DFT results

Task: estimate the r2SCAN result for the hcp Ru(0001) / 3.5 F atoms per nm² / hcp Ru(0001) junction (listed from the bottom up, close-packed rows parallel) (remark: an idealized interface).
Answer: mean Bader charge of the interlayer's F atoms -0.65 e and shortest F-Ru distance 2.04 Å